Simulation summary

At the DFT-HSE06 level, Ta₄SiC₂Sb (P6̄m2) shows an average DOS within approximately ±0.2 eV of the Fermi level of 0.314 states/eV per atom. At the rMS-RPBEl level, Hf2Sb (I4/mmm) shows an average DOS within approximately ±0.2 eV of the Fermi level of 0.810 states/eV per atom and an avg. Fermi velocity vF of 3.343 10⁵ m/s.